crystal & space group & case & functional & remark & result \\
\hline
amorphous Al2O3 with 7.2 OH per nm² & - & reaction MoOF4 → MoOF3* + F* at a full inhibitor layer of (dimethylamino)trimethylsilane (bound by SiMe3(NMe2) + H* → SiC3H9* + C2H7N; 2.7 per nm²), 1.11 nm² cell, gas at 10 Pa & transition-state theory on r2SCAN+rVV10 & not checked against measurements; from a constrained structure, not a true saddle; one patch of a glass that a learned potential made; the slab has a lower form; with estimated vibrations & lg(A/s⁻¹) for the forward reaction of the adsorbed reactant, T = 400 °C 12.2; log10[k(400 °C)/s⁻¹] for the adsorbed precursor state reacting 3.7 \\
amorphous multicomponent oxide with In, Ga and Zn cations in a mole ratio of 1:3:2 & - & Zn atom (with a share of the trapped electrons; neighbours O at 1.95, 2.08 and 2.08 Å; nearest metal Ga at 2.38 Å; 2.48 Å from the defect) at interstitial H (charge -1; as a hydroxyl; nearest metals Zn at 2.4 Å, Zn at 2.5 Å, Ga at 2.5 Å, Zn at 2.8 Å and In at 3.1 Å) & r2SCAN ΔSCF & not checked against measurements; a learned potential made the glass; metals trap two of the electrons, and in HSE06 such forms are almost never as stable as charge +1; includes a lasting rearrangement of the glass; without the cell's charged background, about 0.2 eV higher per unit of positive charge & Zn 2p binding energy relative to the average for zinc in the defect-free film 0.16 eV \\
amorphous multicomponent oxide with In, Ga and Zn cations in a mole ratio of 2:1:2 & - & In atom (neighbours O at 2.08, 2.09, 2.12, 2.24 and 2.29 Å; nearest metal Zn at 3.15 Å; 4.44 Å from the defect) at an O vacancy (charge +1; the missing O was bonded to 3 In and 1 Ga; nearest metals Ga at 1.8 Å, In at 2.4 Å, In at 2.4 Å, In at 2.5 Å and Ga at 3.6 Å) & HSE06 on r2SCAN geometries & a learned potential made the glass; this form is never the stable one in HSE06 & local s spin magnetization inside the PAW sphere 0.003 electrons; p-orbital spin population in the atom's PAW sphere 0.000 electrons; net spin of d character in the atom's projector augmented-wave sphere 0.000 electrons \\
dissociation of adsorbed RuO₄ into adsorbed RuO₃ and O on H-precovered Ru(0001) (11.8 H atoms per nm²) & - & in-plane cell area 1.02 nm² & harmonic transition-state theory on rev-vdW-DF2 & this method missed its lab check on clean surfaces' barriers; may be too fast, as any rise to the separated fragments isn't counted & log10 of the reactive sticking probability at 300 °C, assuming no blocking by the layer 0.0 \\
gaseous LuI2 & - & name: lutetium diiodide & ωB97X-D3(BJ) & - & vibrational zero-point energy 0.025 eV \\
isolated system of one neutral iodine atom and one neutral iridium atom & - & lowest potential curve found, separated-atom asymptote set to zero & scalar-relativistic PBE0 & not checked against measurements & potential energy of interaction with the atoms 0.4 Å apart 8700.8 eV; potential energy of interaction with the atoms 0.45 Å apart 6050.1 eV; potential energy of interaction with the atoms 0.5 Å apart 4358.2 eV; potential energy of interaction with the atoms 0.6 Å apart 2428.6 eV; potential energy of interaction with the atoms 0.7 Å apart 1401.3 eV; potential energy of interaction with the atoms 0.8 Å apart 831.6 eV \\
Ge & Fd-3m, #227 & H interstitial at the (111) ISF, charge state +1, relative to its most stable bulk site & r2SCAN (VASP) & not checked against measurements & E_site at d = 13.1 Å from the fault center (next to 2 Ge) 0.008 eV \\
HfO₂ + 3.12 at.% Sc + 3.12 at.% Ta (cation basis), orthorhombic Pbca, antipolar & - & cell and ions relaxed to zero stress, single Hf₃₀ScTaO₆₄ SQS cell & r2SCAN+rVV10 & not checked against measurements & theoretical electronic band gap (counting any defect levels) 4.28 eV \\